First-principles data

tetragonal PdAuSn (I4mm, #107), (110) surface plane, 12.5 Å film | HSE12s | computed band gap 0.00 eV
cubic TaW2Mo (Fm-3m, #225), (110) surface plane, 9.0 Å film | HSE06 | computed band gap 0.00 eV
Zr4Mo4SiGe3 (Pm) | r2SCAN+SOC | computed band gap 0.00 eV
monoclinic YInSe3 (P2_1/m, #11), (010) surface plane, 4.1 Å film | HSE06 | computed band gap 2.53 eV
Pt3Cu (P4/mmm) | HISS | computed band gap 0.00 eV
orthorhombic Rh5Si3 (Pbam, #55) | PBEsol | computed band gap 0.00 eV
Cd2SnSiP4 (I-4), (100) surface, 14.4 Å film | HSE06 | computed band gap 1.56 eV
cubic HfIr2Zn (Fm-3m, #225) | r2SCAN | computed band gap 0.00 eV
hexagonal NiWP2 (P6_3/mmc, #194), (10-10) surface plane, 5.7 Å film | PBEsol+DMFT | computed band gap 0.00 eV
ordered W0.5Mo0.5, (100)-oriented slab, about 8 Å thick, with Ru for the outermost Mo | r2SCAN | computed band gap 0.00 eV
FeC6Sn2N6 (P-3), sheet, 2 layers | HSE06+D3 (remark: doubtful: the cell isn't fully relaxed) | computed band gap 4.96 eV
orthorhombic Mg2PtPd3 (Cmmm, #65) | HSEsol | computed band gap 0.00 eV
monoclinic Ta2VO6 (C2/m, #12), (010) surface plane, 5.6 Å film | r2SCAN+rVV10 | computed band gap 0.37 eV
hexagonal Sc3RhGa3Si2 (P-62m, #189), (10-10) surface plane, 11.3 Å film | HSE06 | computed band gap 0.00 eV
monoclinic ZnGe2O5 (C2/c, #15) | HSE06 | computed band gap 3.94 eV
Sc2In3 (P4/m) | HSE06 | computed band gap 0.00 eV
cubic MgMnAu2 (Fm-3m, #225), (110) surface plane, 6.8 Å film | HSE06 | computed band gap 0.00 eV
tetragonal BaPtIn3 (I4mm, #107), (100) surface plane, 4.8 Å film | r2SCAN | computed band gap 0.00 eV
monoclinic Zn3SSe2 (Cc, #9), (010) surface plane, 5.9 Å film | HISS | computed band gap 3.47 eV
orthorhombic Ag2SnTiTe4 (Fmm2, #42) | M06-SX | computed band gap 0.91 eV
tetragonal Ti4Ag3AuZn8 (I4/mmm, #139) | PBEsol | computed band gap 0.00 eV
rhombohedral Sc4RhPd2Ga (R-3m, #166), (10-10) surface plane, 6.7 Å film | HISS | computed band gap 0.00 eV
orthorhombic CoNiGe (Pmc2_1, #26) | r2SCAN+rVV10 | computed band gap 0.00 eV
orthorhombic MnFe2Ni3 (Amm2, #38), (010) surface plane, 3.4 Å film | r2SCAN | computed band gap 0.00 eV
tetragonal perovskite cesium strontium chloride, (100) surface plane, 11.6 Å film | HSE12s | computed band gap 5.99 eV
rhombohedral FrKI2 (R-3m, #166) | HISS | computed band gap 4.92 eV
tetragonal Ir4Pd5 (I4/mmm, #139) | HSE06 | computed band gap 0.00 eV
tetragonal In2GaP2Sb (I-4m2, #119), (100) surface plane, 4.2 Å film | HSE06 | computed band gap 1.23 eV
InAl3Sb4 (Cm), (010) surface, 11.1 Å film | HSE12 | computed band gap 1.29 eV
NdCoSi3 (I4mm) | PBEsol | computed band gap 0.00 eV
orthorhombic CsHg2GaSe4 (I222, #23), (010) surface plane, 12.4 Å film | PBEsol | computed band gap 1.59 eV
tetragonal ordered Mg0.5Zn2.5Hf2 (P4/mmm, #123), (110) surface plane, 6.9 Å film | HSE06 | computed band gap 0.00 eV